Simulation summary

| formula | case | method | remark | cation–anion polar displacement along the film normal in cation plane 7 [Å] | cation–anion polar displacement along the film normal in cation plane 8 [Å] |
|---|---|---|---|---|---|
| TiN/Al0.67Sc0.33N/TiN stack in short circuit ((0001)-oriented wurtzite film, Ti-terminated (111) electrodes) | 8 cation planes thick, ordered alloy with zigzag chains of the rarer cation, rock-salt TiN strained to fit the film, abrupt single-domain model, polarized from bottom to top, with one added H atom in the top electrode, one per 55 Å², neutral cell, planes counted from the interface that the polarization points away from | r2SCAN+rVV10 | not checked against measurements; the electrode is strained by up to 5.6% | 0.53 | 0.56 |